First-principles data

We ran r²SCAN+rVV10 on the reaction Si-H* + Zr(NMe2)4 → Si-NMe2* + ZrH(NMe2)3 (ligand's swap with surface hydrogen) on Si(100)-(2×1), with one H on each dimer atom (1.18 nm² cell) and found that its change in the cell's outward dipole (after the step, with any gaseous product gone, from the surface before the step) is 0.19 e Å.
We ran r²SCAN+rVV10 on the etch step (*Ge)2(*GeH)Ge(OH) + HBr(g) → (*Ge)(*GeH)GeBr(OH) + *GeH (HBr breaking the Ge-Ge back bond) on (100)-oriented germanium (2×1 surface, 1 OH + 1 H on each dimer, all OH on one side of the dimer row) (the Ge atom with initial neighbours O 1.80 Å, Ge 2.44 Å, Ge 2.45 Å, Ge 2.52 Å, cleaving its 2.44 Å bond, 1.28 nm² slab cell) and found that its change in the cell's outward dipole (after the step, with any gaseous product gone, from the surface before the step) is -0.22 e Å.
We ran r²SCAN+rVV10 on the reaction O-WF4(OH)* + H2O → O-WF3(OH)2* + HF (co-reactant's ligand exchange; following O-H* + WF6 → O-WF5* + HF and then O-WF5* + H2O → O-WF4(OH)* + HF; the grafted W is bonded to one O of the surface) on α-cristobalite SiO2(101) with 4.9 single silanols per nm² (1.63 nm² cell) and found that its change in the cell's outward dipole (after the step, with any gaseous product gone, from the surface before the step) is 0.09 e Å.
When the reaction PH3(g) → PH2* + H* (dissociative adsorption; PH2 goes to the Al atom and H to the N atom) at two top atoms that face each other across a trough (bare Al and bare N) on clean (10-10)-oriented AlN surface (simulation box cross-sectional area: 1.23 nm2) is calculated with r²SCAN+rVV10, the change in the cell's outward dipole (at the transition state, from the surface before the step) is 0.29 e Å and the change in the cell's outward dipole (with the products adsorbed, from the surface before the step) is -0.23 e Å.